First-principles data

Task: estimate the HSE06 on r²SCAN geometries result for an O atom (bonded to 1 In and 2 Ga; 2.93 Å from the defect) at an O vacancy holding one H (charge -1; as H on metal; the missing O was bonded to 2 In and 1 Zn; nearest metals In at 2.1 Å, In at 2.1 Å, Zn at 2.2 Å, Zn at 2.7 Å and Zn at 3.6 Å) in low-density a-InGaZnO4 (ρ = 4.75 g/cm³) (remark: such values missed their lab check; a learned potential made the glass; metals trap two of the electrons, and in HSE06 such forms are almost never as stable as charge +1).
Answer: electric quadrupole coupling constant C_Q of the O-17 nucleus 5.24 MHz

Q: What does LAK on r²SCAN geometries give for an O atom (bonded to 4 In; 2.60 Å from the defect) at an O vacancy holding two H (charge +2; as one H on metal and a hydroxyl; the missing O was bonded to 4 In; nearest metals In at 2.0 Å, In at 2.2 Å, In at 2.3 Å, In at 2.5 Å and Ga at 3.5 Å) in non-crystalline In–Ga–Zn oxide with [In]:[Ga]:[Zn] = 3:1:2 (remark: such values missed their lab check; a learned potential made the glass; includes a lasting rearrangement of the glass)?
A: The electric quadrupole coupling constant C_Q of the O-17 nucleus is -2.26 MHz.